SevenNet-l3i5+D3(BJ) (machine-learned potential) gives rhombohedral LaYO3 (lanthanum yttrium oxide) in R3, #146 (remark: doubtful: a label or description may not fit the structure that was computed) an energy relative to the R-3 ordering with 61% unlike pairs of 3.723 meV per atom.